DFT results

cubic Fe3Ni13(111) surface (Im-3m, #229) was studied in r²SCAN, where its work function equals 4.96 eV.